Calculated properties

| Crystal | Symmetry | System | Theory | Closest I-Ta contact [angstrom] | Closest I-N contact [angstrom] | Distance from I to the nearest ideal N lattice site (vacant) [angstrom] |
|---|---|---|---|---|---|---|
| NTa | P-62m, No. 189 | one I atom captured by the N monovacancy, I with 5 Ta and 6 N neighbors | r²SCAN | 2.39 | 2.81 | 0.32 |